Crystal, Space group, Case, Theory, Remark, Result
tetragonal AgAl3As2Se2, "P-4m2, #115", (001) facet, r2SCAN, -, ionization potential 5.49 eV
BaSn4O9, P321, (11-21) surface, r2SCAN, -, surface energy 0.75 J/m²
hexagonal TbHTe, "P-6m2, #187", -, r2SCAN, -, electron-phonon coupling λ with 0.05 holes per atom in r2SCAN 0.448; logarithmic mean energy of the phonons that couple with 0.05 holes per atom in r2SCAN 17.2 meV; superconducting temperature by anisotropic theory with 0.05 holes per atom in r2SCAN 0.9 K; superconducting temperature with 0.05 holes per atom in r2SCAN 1.2 K
tetragonal CaLa2Sb2 (calcium lanthanum antimonide), "P4/mbm, #127", (110) facet, r²SCAN+rVV10, -, surface energy 0.98 J/m²
tetragonal K4Nb3O10 (potassium niobium oxide), "I4/mmm, #139", -, r2SCAN, the magnetic order is undecided, net magnetic moment 0.06 μB per atom
trigonal Ti6Al2C (titanium aluminum carbide), "P-3m1, #164", -, r2SCAN, -, ratio of the second-greatest to the greatest of the three principal plasma energies 0.57; share of sunlight that a flat surface absorbs 45 %; transmittance of daylight through a film 200 nm thick 0.00 %; plasmonic quality −ε1/ε2 at 555 nm 0.00; reflectance at 555 nm 50 %; contrast of the reflectance between polarisations at 555 nm 5 points
HfZr4C4, C2/m, (001) surface, r2SCAN, -, work function 3.10 eV
double perovskite Ba2CaTeO6, -, (210) facet, r2SCAN, -, surface energy 1.27 J/m²